Formula, System, Method, Outward normal displacement of N at t = 93.38 fs [Å], Outward normal displacement of N at t = 118.64 fs [Å], Outward normal displacement of N at t = 138.29 fs [Å], Outward normal displacement of N at t = 157.94 fs [Å]
"initially bare TiN(100), then modified (added O: 8.4 per nm²)", "recoil ejection of N from the surface, kick along the outward normal to the N atom, which has 3 N-Ti bonds to the surface and lies 2.26 Å below the highest atom, 0.71 nm² cell at 0 K, one trajectory after a recoil of 10.14 eV", r2SCAN molecular dynamics, 3.52, 4.03, 4.54, 5.08